Simulation summary

When the monoclinic HfO$_2$(010) surface (7.8 Å thick film) is calculated with RPBE (remark: doubtful: it includes the strain energy of another functional's geometry), the surface energy is 2.23 J/m2. When the beta-GaAlO$_3$(100) surface (5.9 Å thick film) is calculated with PET-MAD-S 1.6 (machine-learned potential), the surface energy is 0.57 J/m2. When the (110) surface of rock-salt BaTe (Fm-3m) (12.5 Å film) is calculated with DFT-PBE, the surface energy is 0.51 J/m2. We ran SevenNet-0 (machine-learned potential) on the ordered Hf$_{0.5}$Ti$_{0.5}$Si(010) surface (Pmc2$_1$, no. 26) (10.2 Å thick film) and found that its surface energy is 2.12 J/m2. We ran rigid-ion Morse (force field) on the ordered Sn$_{0.5}$Ge$_{0.5}$O$_2$(010) surface (P2$_1$/c, no. 14) (7.0 Å thick film) and found that its surface energy is 2.08 J/m2. We ran DFT-PBE on the AlFe(110) surface (Pm$\bar{3}$m, no. 221) (6.0 Å thick film) (remark: doubtful: it includes the strain energy of another functional's geometry) and found that its surface energy is 2.10 J/m2. When the ferroelectric NbLiO$_3$(11$\bar{2}$0) surface (5.2 Å thick film) is calculated with DFT-PBEsol (remark: doubtful: it includes the strain energy of another functional's geometry), the surface energy is 0.96 J/m2. We ran DFT-PBE on the CuAgBr$_2$(11$\bar{2}$0) surface (R3m, no. 160) (8.4 Å thick film) and found that its surface energy is 0.03 J/m2. We ran DFT-PBEsol on the Sn$_3$Au(110) surface (P4/mmm, no. 123) (8.4 Å thick film) and found that its surface energy is 0.53 J/m2. We ran DFT-PBE on the L10 ZnPt(110) surface (P4/mmm, no. 123) (10.2 Å thick film) and found that its surface energy is 1.54 J/m2. When the (111) surface of LaIn3 (Pm-3m) (5.4 Å film) is calculated with DFT-PBEsol, the surface energy is 0.84 J/m2. We ran PET-OMat-S (machine-learned potential) on the CuPt-ordered In$_{0.5}$Al$_{0.5}$P(11$\bar{2}$0) surface (8.1 Å thick film) and found that its surface energy is 0.67 J/m2. When the ordered Sn$_{0.5}$Si$_{1.5}$Ge$_3$Pb(10$\bar{1}$0) surface (P31m, no. 157) (12.4 Å thick film) is calculated with MACE-MPA-0+D3(BJ) (machine-learned potential), the surface energy is 0.69 J/m2. When the ordered Cd$_{0.4}$Hg$_{0.4}$Zn$_{0.2}$S(100) surface (Imm2, no. 44) (6.1 Å thick film) is calculated with revPBE+D3, the surface energy is 0.60 J/m2. We ran DFT-PBE on the NbZrC$_2$(11$\bar{2}$0) surface (R$\bar{3}$m, no. 166) (6.5 Å thick film) and found that its surface energy is 3.09 J/m2. We ran DFT (r2SCAN) on the (100) surface of CoNiCu (I4mm) (3.7 Å film) (remark: doubtful: it includes the strain energy of another functional's geometry) and found that its surface energy is 2.34 J/m2.